Calculated properties

Crystal & Space group & Case & Method & Result \\
\hline
Sc3B4 & No. 71 & - & PET-OMAD-S (machine-learned potential) & cell volume per atom 11.7 Å3/atom \\
Cu2B2STe3 & C2 & - & PET-MAD-S 1.6 (machine-learned potential) & bulk modulus K 81 GPa \\
ScAgGa & P-6m2 & - & DFT (PBEsol) & C13 57.73 GPa; C33 124.3 GPa; C44 45.03 GPa; directionally averaged bare plasma frequency 5.200 eV; intraband plasma energy for polarisation parallel to the basal plane 4.142 eV; Drude ħω_p (c-axis component) 6.841 eV \\
CdAgPO4 & No. 82 & - & DFT (r2SCAN) & density ρ 4.736 g/cm³; mean nearest-neighbour (NN) spacing 1.751 Å; lattice constant a 5.452 Å; length of lattice vector c 7.437 Å; average distance from the Cd site to its 4 nearest neighbors 2.175 Å \\
RhZn2Ga & No. 194 & - & DFT (r2SCAN) & cell volume per atom 15.1 Å3/atom \\
ordered Si0.5Sn0.5 & No. 186 & ε_biax = -1.5% in the (0001) plane & DFT (LDA) & calculated Eg (direct) 0.474 eV \\
Cs3Ag2I & No. 123 & - & SevenNet-l3i5 (machine-learned potential) & cell volume per atom 47.0 Å3/atom \\
aluminum niobate & No. 109 & [001]–[100] shear strain: +2.25% & DFT (r2SCAN) & strain-induced change in total energy 1.983 meV per atom; shear stress component 2.706 GPa \\